- Nb3TeI7 (space group P6_3mc): r2SCAN+rVV10 energy above hull (E_hull) 0.0 meV per atom, atomisation energy per atom 3.68 eV per atom, volumetric mass density 6.06 g/cm3, energy of formation including the spin-orbit interaction -0.661 eV per atom
- RuIrO4 (space group Cmmm), (100) surface, ending in O over RuIrO2: r²SCAN work function 5.68 eV
- ScCo2 (space group Fd-3m), (100) surface, ending in half a plane of Sc over 2 Co: r²SCAN mean of the two principal surface stresses (tension positive) 1.5 N/m
- YPd2B2C (space group I4/mmm), (001)-oriented surface, terminated by half a layer of Pd, with B beneath: r²SCAN outward shift δz of outer Pd atoms with respect to mid-slab -0.28 angstrom
- NaTaOCl4 (space group C2): r2SCAN+rVV10 shortest Ta–O bond length 1.86 angstrom, shortest Ta–Cl bond length 2.38 angstrom, shortest Na–Cl bond length 3.00 angstrom
- Ca5Se4S (space group Immm), (105)-oriented surface, Ca5Se4S-terminated, with Ca5Se4S beneath: r2SCAN+rVV10 outward shift δz of outer Ca atoms with respect to mid-slab -0.08 angstrom, outward shift δz of outer Se atoms with respect to mid-slab 0.07 angstrom, outward shift δz of outer S atoms with respect to mid-slab -0.05 angstrom
- low quartz (SiO2), carbon–gallium complex (C_O–Ga_Si): HSE06 (remark: C_O–Ga_Si(+3) can rearrange into a lower defect; C_O–Ga_Si(+3) may not be converged; C_O–Ga_Si can rearrange into a lower defect; the host may rearrange around C_O–Ga_Si(+3); shallow levels aren't counted) highest stable q 3 e
- MgZn3Se4 (space group P-43m), N on Se's site: r2SCAN with HSE06 band edges (remark: further charges may be stable) FWHM at 300 K of the luminescence from electron capture by a centre of charge 0 0.47 eV
- Ti3Ga2Al (space group Cmmm), (110)-oriented surface, Ti-terminated, with Ga, Ti and Ga beneath: r²SCAN work function 3.29 eV
- Ca3CuIrO6 (space group C2/c), (110) surface, ending in CaO over O, from the bulk band edges: HSE06 CBM depth below vacuum 2.97 eV
- Sc4Te3Se (space group Cmmm), (010)-oriented surface, Sc-terminated, with 2 Te beneath: r²SCAN work function 3.31 eV
- CrNiAs2 (space group Pnnm), (110) surface, ending in 0.75 As (out of As) over 2 Ni: r²SCAN work function 5.19 eV
- LiCa2C3H (space group P4/mbm), (110)-oriented surface, terminated by half a layer of Li2H2, with Ca beneath: r²SCAN bulk CBM minus lowest unoccupied surface-state energy 0.95 eV, mean of the two principal surface stresses (tension positive) 0.3 N/m
- CrSbTe4 (space group C2/m): r2SCAN+rVV10 Cr-site μ_spin magnitude (incl. SOC) 3.08 Bohr magnetons
- Ti2ZnN (space group P6_3/mmc), (10-10)-oriented surface, Ti2Zn-terminated, with Ti2Zn beneath and, on the other side, terminated by 2 N, with Ti2Zn beneath: r²SCAN surface energy averaged over both terminations 2.31 J/m^2, mean direction-averaged surface stress (tensile positive) -0.4 N/m
- Y4SnTe3 (space group I4/mmm), (100)-oriented surface, Y4SnTe3-terminated, with Y4SnTe3 beneath: r2SCAN+rVV10 γ_surf 0.65 J/m^2
- SnS2 (space group R-3m), N on S's site, site 6c at 0 0 0.14, in the growth that favours it most: r2SCAN+rVV10 with HSE06 band edges defect formation energy E^f for a mid-gap Fermi level 3.20 eV
- AgSnO(PO4) (space group C2/c), (130)-oriented surface, terminated by 2 O, with 2 O and O beneath: r²SCAN filled surface-state position with respect to the VB maximum 0.20 eV, bulk CBM minus lowest unoccupied surface-state energy 0.89 eV, mean of the two principal surface stresses (tension positive) 2.1 N/m
- Ca2AuSb (space group Fm-3m), Te on Sb's site: r2SCAN+rVV10 with HSE06 band edges (+/0) charge transition level above the VBM 0.36 eV, (+/0) charge transition level below the CBM 0.00 eV
- GeNTe (space group C2/m), (023) surface, ending in half a plane of Te over Ge, Ge, 2 Te and Ge, from the bulk band edges: HSE06 CBM depth below vacuum 3.65 eV
- olivine-type MgAl2S4, nitrogen at the sulfur position, site 4c at 0.42 0.25 0.29: r2SCAN with HSE06 band edges (remark: further charges may be stable) number of unpaired spins in charge state 0 1, number of unpaired spins in charge state -1 0.00
- ThCr2Si2-type SrCo2P2, (101)-oriented surface, P-terminated, with Co beneath: r²SCAN mean of the two principal surface stresses (tension positive) 0.7 N/m
- Y(OH)2I (space group P2_1/m): r2SCAN+rVV10 monolayer electron affinity 3.07 eV, monolayer thickness between outermost atomic centers 6.14 angstrom, bulk layer spacing d 7.15 angstrom, shortest distance between atoms in adjacent layers 2.93 angstrom
- Cd(H2PO3)2·H2O (space group P-1): r2SCAN+rVV10 monolayer electron affinity 1.31 eV, monolayer thickness between outermost atomic centers 7.02 angstrom, bulk layer spacing d 6.54 angstrom, shortest distance between atoms in adjacent layers 1.60 angstrom